1. hexagonal SrNiO3 (P63/mmc), +2.4% biaxial strain in the (11-20) plane: AM05 calculated smallest direct gap 1.123 eV
2. Sr2CaNP (Imma): SevenNet-0+D3(BJ) (machine-learned potential) highest zone-centre vibration of the computed cell 417.0 cm⁻¹
3. CsCdCl2Br (P4/mmm): CAM-B3LYP calculated smallest direct gap 5.773 eV, shear modulus (Hill average) 14.77 GPa, Young's modulus (Hill average) 38.41 GPa, elastic constant C11 55.78 GPa, elastic constant C12 23.49 GPa, elastic constant C13 19.37 GPa
4. Zr-Zn-Bi compound Zr6ZnBi2 (P-62m): DFT-r2SCAN calculated band gap 0.00 eV
5. GaAl4N2As3 (I-4m2): HISS calculated band gap 0.32 eV
6. La2Pt2Pd4B (lanthanum platinum palladium boride) (I4/mmm): PET-MAD-S 1.6 (machine-learned potential) volume 17.5 Å³ per atom
7. Mn-Ni-Zn compound MnNiZn6 (I4/mmm), under 6 GPa: DFT-r2SCAN change in volume -4.556 %
8. Cd2SiGeP3Bi (P1): PBEsol+D3(BJ) hole mass (harmonic mean over directions) 0.112 m_e
9. ScInTe3 (scandium indium telluride) (Cmc21), -1.5% [100] uniaxial strain: HSE06+D3 lattice constant a 4.226 Å, lattice constant b 22.15 Å, lattice constant c 7.074 Å, density 5.443 g/cm³, mean distance to the nearest neighbour 2.797 Å, shortest distance from Te to its first shell of neighbours 2.734 Å
10. Ni-Pd-Au-Zn compound NiPdAuZn3 (I4/mmm), +0.75% (110) biaxial strain: DFT-HSE06 density of states within about 0.4 eV of the Fermi level 0.234 states/eV per atom, energy relative to the unstrained cell 1.065 meV/atom, mean in-plane stress, positive in tension 1.689 GPa
11. BaSn3O4 (barium tin oxide) (P-62c): MACE-MPA-0 (machine-learned potential) (remark: without LO-TO splitting) top optical phonon 537 cm⁻¹
12. CuAgPO3 (Pc): DFT-r2SCAN energy of formation -1.28 eV per atom
13. Ta-Fe compound TaFe3 (Pm-3m): DFT-PBEsol bulk modulus 246 GPa
14. TiTa2Ge2 (titanium tantalum germanide) (P4/mbm): TM (remark: doubtful: it includes the strain energy of another functional's geometry) energy of formation -0.57 eV per atom
15. Zr-Ni compound Zr5Ni3 (P4/mmm): EAM (force field) volume 17.5 Å³ per atom
16. Pb5HgSe3Te3 (P3m1): MACE-MPA-0 (machine-learned potential) volume 31.6 Å³ per atom
17. MgS (P63mc), started as P63mc: DD-r²SCANH calculated smallest direct gap 5.708 eV
18. BiInCl6 (bismuth indium chloride) (R-3): MS2 calculated smallest direct gap 3.112 eV
19. α-Sr2CrO4 (I4/mmm), spins parallel: BLYP density of states within about 0.4 eV of the Fermi level 0.347 states/eV per atom, spin polarisation near the Fermi level 92.00 %, largest spin moment on one atom 1.784 μB
20. Ta3Sc2S6 (tantalum scandium sulfide) (R32): DFT-HSE06 volume 17.3 Å³ per atom
21. W-V compound W4V3 (R-3m): DFT-HSE06 (remark: doubtful: it includes the strain energy of another functional's geometry) energy of formation -0.08 eV per atom
22. Ag-Cu-Sn compound Ag7Cu2Sn3 (P3m1): PET-OMat-S (machine-learned potential) bulk modulus 73 GPa
23. YGa (Cmcm), +2% uniaxial strain along [100]: DFT (LDA) calculated band gap 0.00 eV
24. CaBAsO5 (P3121): mBJ calculated smallest direct gap 5.534 eV
25. Rh4Zn3As (I4/mmm), on the lattice of Rh4Zn3Sb: DFT-PBEsol density of states within about 0.2 eV of the Fermi level 0.289 states/eV per atom
26. CsK5P2 (cesium potassium phosphide) (P3m1): r²SCAN-L volume 36.4 Å³ per atom
27. ZrCoSi (zirconium cobalt silicide) (Pnma), -3% (100) biaxial strain: DFT-r2SCAN density of states within about 0.4 eV of the Fermi level 0.627 states/eV per atom, energy relative to the unstrained cell 30.95 meV/atom, mean in-plane stress, positive in tension -11.47 GPa
28. NpPd3 (Pm-3m): DFT (LDA) calculated band gap 0.00 eV
29. Tb-Y-In-Al compound TbYIn2Al4 (P4/mmm): LDA+U net moment 0.76 μB per atom
30. Ti-Nb-Mo-Ni compound Ti4NbMoNi2 (P4/mmm): DFT-HSE06 density of states within about 0.2 eV of the Fermi level 0.684 states/eV per atom, shear modulus (Hill average) 52.63 GPa, Young's modulus (Hill average) 142.5 GPa, elastic constant C11 250.8 GPa, elastic constant C12 136.1 GPa, elastic constant C13 106.7 GPa
31. Co-Cu compound CoCu5 (P2/m): PBEsol+SOC net moment 0.21 μB per atom
32. MgHgCdS3 (magnesium mercury cadmium sulfide) (P3m1): DFT-PBEsol mean electron mass 0.11 electron masses